Task: estimate the DFT (PBEsol) result for a thin (010)-oriented layer of Sc2NiAs (about 9 Å thick (on the ordered crystal's own axes), with Pt for the outermost Ni).
Answer: magnetic moment 0.09 μB/atom

Q: What does hybrid DFT (HSE06) give for the MnAu2Sn6 (001) surface (Immm) (7.1 Å film)?
A: The magnetic moment is 0.37 μB/atom.

Q: What does DFT (PBEsol) give for a thin (100)-oriented layer of Sr2RhCuO6 (about 10 Å thick, with N for the outermost O)?
A: The magnetic moment is 0.28 μB/atom.

Q: What does HSE12 give for the Pd2NiAu (110) surface (P4/mmm) (7.9 Å film) (remark: doubtful: the cells may be in different spin or electronic states, so their differences needn't come from the stated change)?
A: The magnetic moment is 0.48 μB/atom.